Calculated properties

Task: estimate the DFT (r2SCAN) result for molybdenum substituting for silicon in sinoite (Si₂ON₂).
Answer: Bader charge on Mo for defect charge state q = -4 1.17 e

Task: estimate the r2SCAN+rVV10 result for interstitial Mo in cristobalite-like GeSe2 (space group I-42d) (remark: this charge state isn't settled).
Answer: Bader charge on Mo for defect charge state q = -2 0.92 e and Bader charge on Mo for defect charge state q = -3 1.05 e